Simulation summary

* InGaAl2Sb4 (space group P222), +1.12% shear strain between [010] and [100]: r2SCAN meta-GGA mean distance to the nearest neighbour 2.832 Å, shortest distance from Al to its first shell of neighbours 2.775 Å, longest distance from Al to its first shell of neighbours 3.186 Å